Simulation summary

Compound  Case  Functional  Remark  Out-of-plane electric field in the film (negative if it opposes the polarization) [MV/cm]
a shorted capacitor of wurtzite ZnO (0001) between Re(0001) electrodes  8 cation planes thick, hcp Re strained to fit the film, single domain  PBEsol on r²SCAN+rVV10 geometries  not checked against measurements; an interface reacted; a band edge is near the Fermi level in r2SCAN+rVV10, so carriers may spill into the film  3.9
shorted FeCAP made of (001)-oriented Pca21 Hf₀.₅Zr₀.₅O₂ and Mo(110) electrodes  abrupt-interface single-domain slab with 8 cation planes, ordered cation arrangement, -2% equibiaxial strain, film lattice imposed in plane on bcc Mo, zero of polarization at cubic fluorite  RPBE on r²SCAN+rVV10 geometries  not checked against measurements  1.4
MFM capacitor at 0 V (ferroelectric: tetragonal P4mm PbZr₀.₅Ti₀.₅O₃ (001), both electrodes: Ir (001))  17 cation planes thick, ending in PbO, ordered alloy, fcc Ir strained to fit the film, abrupt single-domain model  LDA on r²SCAN+rVV10 geometries  not checked against measurements  0.1
shorted FeCAP made of (001)-oriented Pca21 Hf₀.₅Zr₀.₅O₂ and W(110) electrodes  8 cation planes thick, ordered alloy, bcc W strained to fit the film, single domain, polarization counted from cubic fluorite, with Sn in place of all the outermost cations at its top interface, polarized toward the top interface  r²SCAN+rVV10  not checked against measurements; an interface reacted  3.4
Pca2_1 Hf₀.₅Zr₀.₅O₂(111) ferroelectric capacitor with Rh(111) electrodes under short-circuit boundary conditions  6 cation planes thick, ordered alloy, fcc Rh strained to fit the film, abrupt single-domain model, polarization counted from cubic fluorite, with 1/2 H added for each outermost cation at its top interface, polarized away from the top interface  LDA on r²SCAN+rVV10 geometries  not checked against measurements  0.1
shorted capacitor of wurtzite Al₀.₆₇Sc₀.₃₃N (0001) on Pt(111) and under W(110)  8 cation planes thick, ordered alloy with zigzag chains of the rarer cation, fcc Pt and bcc W strained to fit the film, abrupt single-domain model, polarized toward the top interface  LDA on r²SCAN+rVV10 geometries  not checked against measurements; an electrode reconstructed  -2.0
tetragonal P4mm BaTiO₃(001) slab between two VN(001) contacts held at the same potential  16 cation planes thick, ending in TiO2 below and BaO above, rock-salt VN strained to fit the film, abrupt single-domain model, polarized toward the top interface  RPBE on r²SCAN+rVV10 geometries  not checked against measurements; carriers spilled into the film in r2SCAN+rVV10, so barriers and fields reflect a pinned band edge, not the interface  0.3
a shorted capacitor of polar (Pca21) HfO2 (001) between Mo(110) electrodes  8 cation planes thick, bcc Mo strained to fit the film, abrupt single-domain model, polarization counted from cubic fluorite, with 1/2 H added for each outermost cation at its top interface, polarized away from the top interface  PBEsol on r²SCAN+rVV10 geometries  not checked against measurements  3.0
zero-bias junction of FE ZrO₂(001) (Pca2_1) with Mo-terminated MoN(0001) on both sides  thickness 8 cation planes, NiAs-structured MoN strained in plane to the ferroelectric, atomically sharp interfaces, monodomain, polarization with respect to the cubic fluorite phase  TASK on r²SCAN+rVV10 geometries  not checked against measurements; the electrode is strained by up to 7.6%  5.5
short-circuited metal-ferroelectric-metal capacitor with (001)-oriented Pca21 ZrO₂ and NiAl(110) electrodes  thickness 8 cation planes, CsCl-structured NiAl strained in plane to the ferroelectric, atomically sharp interfaces, monodomain, polarization with respect to the cubic fluorite phase  RPBE on r²SCAN+rVV10 geometries  not checked against measurements; the electrode is strained by up to 7.8%; an electrode reconstructed  -1.1
shorted FeCAP made of (111)-oriented Pca21 HfO₂ and Ru(0001) electrodes  film thickness: 8 cation planes, electrodes: hcp Ru strained to the film, interfaces: abrupt, single domain, P reference: cubic fluorite  RPBE on r²SCAN+rVV10 geometries  not checked against measurements  1.1
a shorted capacitor of polar (Pca21) Hf0.5Zr0.5O2 (111) between Pt(111) electrodes  6 cation planes thick, ordered alloy, fcc Pt strained to fit the film, abrupt single-domain model, polarization counted from cubic fluorite, with Y in place of all the outermost cations and 1/2 O removed for each outermost cation at its top interface, polarized away from the top interface  r²SCAN+rVV10  not checked against measurements  -6.5
a shorted capacitor of wurtzite Al0.67Sc0.33N (0001) between Mo(110) electrodes  8 cation planes thick, ordered alloy with zigzag chains of the rarer cation, bcc Mo strained to fit the film, abrupt single-domain model, with Pt in place of the metal of the electrode's first plane at its top interface, polarized toward the top interface  LDA on r²SCAN+rVV10 geometries  not checked against measurements; an electrode reconstructed  3.0
ferroelectric orthorhombic (Pca2_1) Hf₀.₅Zr₀.₅O₂(001) sandwiched between short-circuited Si-terminated CoSi₂(001) electrodes  8 cation planes thick, ordered alloy, fluorite-type CoSi2 strained to fit the film, abrupt single-domain model, polarization counted from cubic fluorite, with 1 O removed for each outermost cation at its top interface, polarized away from the top interface  RPBE on r²SCAN+rVV10 geometries  not checked against measurements; the electrode is strained by up to 5.1%  0.7
zero-bias junction of FE Hf₀.₅Zr₀.₅O₂(001) (Pca2_1) with O-terminated IrO₂(100) on both sides  10 cation planes thick, ordered alloy, rutile IrO2 strained to fit the film, abrupt single-domain model, polarization counted from cubic fluorite  RPBE on r²SCAN+rVV10 geometries  not checked against measurements; the film became distorted at an interface  -8.3
Pca2_1 Hf₀.₅Zr₀.₅O₂(111) ferroelectric capacitor with Ir(111) electrodes under short-circuit boundary conditions  6 cation planes thick, ordered alloy, fcc Ir strained to fit the film, abrupt single-domain model, polarization counted from cubic fluorite, with 1/2 O added and 1/2 H added for each outermost cation at its top interface, polarized away from the top interface  RPBE on r²SCAN+rVV10 geometries  not checked against measurements  -1.5
short-circuited metal-ferroelectric-metal capacitor of P4mm PbTiO₃(001) with RuO₂-terminated SrRuO₃(001) as the metal  17-cation-plane film, PbO termination, cubic perovskite SrRuO₃ electrodes coherently strained to the film, sharp single-domain model, top terminal cation plane fully Ca-substituted, polarization pointing down, away from the top interface  TASK on r²SCAN+rVV10 geometries  not checked against measurements; sensitive to spin; a band edge is near the Fermi level in r2SCAN+rVV10, so carriers may spill into the film  -4.9